DFT results

r2SCAN+U+rVV10 predicts that RbPbCo2Cl8 in R-3 has a DOS at EF with SOC of 0.41 per eV per atom.
r2SCAN meta-GGA predicts that LiSc2Ir in Fm-3m has a DOS at EF with SOC of 0.56 per eV per atom and a cohesive energy Ec including the spin-orbit interaction of 4.69 eV/atom.
r2SCAN meta-GGA predicts that IrGa2Sn in Cmcm has a DOS at EF with SOC of 0.29 per eV per atom.
r2SCAN meta-GGA predicts that Hf6Ga2B in P-62m has a DOS at EF with SOC of 0.73 per eV per atom.
r2SCAN meta-GGA gives Sc2Mg2Ag2AuZn in P-4m2 a DOS at EF with SOC of 0.55 per eV per atom.
r2SCAN meta-GGA predicts that W2IrB2 in Immm has a DOS at EF with SOC of 0.36 per eV per atom and a cohesive energy Ec including the spin-orbit interaction of 7.09 eV/atom.
r2SCAN meta-GGA gives MgAu8 in I4/mmm a DOS at EF with SOC of 0.33 per eV per atom.
r2SCAN meta-GGA gives CoPt3Sb8 in R-3 a DOS at EF with SOC of 0.33 per eV per atom.
r2SCAN meta-GGA gives Mn4NiPt5 in Pmmm a DOS at EF with SOC of 0.49 per eV per atom and a cohesive energy Ec including the spin-orbit interaction of 4.93 eV/atom.
r2SCAN meta-GGA gives FePd9Sn2 in P4/mmm a DOS at EF with SOC of 0.46 per eV per atom.
r2SCAN meta-GGA gives Ta4Nb3Co6 in R-3m a DOS at EF with SOC of 0.88 per eV per atom and a cohesive energy Ec including the spin-orbit interaction of 6.04 eV/atom.
r2SCAN meta-GGA predicts that LuNiPb in P-62m has a DOS at EF with SOC of 0.34 per eV per atom.
r2SCAN meta-GGA gives RhIr2Zn3Ga3 in P-62m a DOS at EF with SOC of 0.38 per eV per atom.
r2SCAN meta-GGA gives MgHfIrPt in F-43m a DOS at EF with SOC of 0.47 per eV per atom and a cohesive energy Ec including the spin-orbit interaction of 5.74 eV/atom.
r2SCAN+rVV10 predicts that Cs3Tl2Br7 in I4/mmm has a DOS at EF with SOC of 0.18 per eV per atom.
r2SCAN meta-GGA predicts that Sr2Au4Zn3Si in P-4m2 has a DOS at EF with SOC of 0.31 per eV per atom.
r2SCAN meta-GGA gives Hf2Nb2Ru in I4/mmm a DOS at EF with SOC of 0.97 per eV per atom and a cohesive energy Ec including the spin-orbit interaction of 6.49 eV/atom.
r2SCAN+rVV10 predicts that KPdSb2 in R3m has a DOS at EF with SOC of 0.28 per eV per atom.
r2SCAN meta-GGA gives PtCu2Zn in Pmmn a DOS at EF with SOC of 0.31 per eV per atom and a cohesive energy Ec including the spin-orbit interaction of 3.87 eV/atom.
r2SCAN meta-GGA gives Nb2Pt9Ga in P4/mmm a DOS at EF with SOC of 0.64 per eV per atom.
r2SCAN meta-GGA gives ScHf in R-3m a DOS at EF with SOC of 1.07 per eV per atom and a cohesive energy Ec including the spin-orbit interaction of 4.97 eV/atom.
r2SCAN meta-GGA gives AcNiSn2 in Cmcm a DOS at EF with SOC of 0.45 per eV per atom.
r2SCAN meta-GGA gives LaAuZn2 in Cmcm a DOS at EF with SOC of 0.53 per eV per atom.
r2SCAN meta-GGA gives La3Pt4Zn4 in Immm a DOS at EF with SOC of 0.49 per eV per atom and a cohesive energy Ec including the spin-orbit interaction of 4.39 eV/atom.